First-principles data

[PBEsol ΔSCF on r2SCAN geometries] baddeleyite (ZrO2), fluorine–chlorine defect pair (F_i–Cl_O), charge +2, on the O site with 3 Zr at 2.05 to 2.16 Å, atom: Zr with 6 O at 2.04 to 2.38 Å, 1 F at 2.38 Å and 1 Cl at 2.47 Å, 2.4 Å from the defect (remark: such values missed their lab check, which had only other elements): EB(Zr 3d) − EB(Zr 3d, perfect crystal) = 0.62 eV
[r2SCAN ΔSCF] ordered Hf0.5Zr0.5O2 in Pc, No. 7, oxygen vacancy (VO), polar orthorhombic phase, Hf and Zr in alternate (001) planes, charge +2, on the O site with 2 Hf at 2.04 to 2.14 Å and 1 Zr at 2.17 Å, atom: Zr with 6 O at 2.02 to 2.19 Å, 2.4 Å from the defect (remark: such values missed their lab check, which had only other elements): EB(Zr 3d) − EB(Zr 3d, perfect crystal) = 0.31 eV, Zr 3d BE shift due to initial-state effects, relative to the perfect lattice = 0.31 eV, core-hole screening component of the zirconium 3d XPS chemical shift vs. the defect-free crystal = 0.00 eV
[HSE06 ΔSCF] orthorhombic Hf0.5Zr0.5O2(100) on amorphous SiO2, Zr atom (bonded to 1 H at 1.99 Å and 7 O at 2.07 to 2.44 Å; bonded to the added H; 3.6 Å into the orthorhombic Hf0.5Zr0.5O2 from the interface) at interstitial H (charge -1; 3.4 Å into the orthorhombic Hf0.5Zr0.5O2 from the interface) in a stack (remark: atoms' shifts narrowly missed their lab check; one small model of the interface; the alloy is an ordered stand-in): core-level Zr 3d binding-energy shift (relative to the mean line inside the orthorhombic Hf0.5Zr0.5O2 without the defect) = -0.76 eV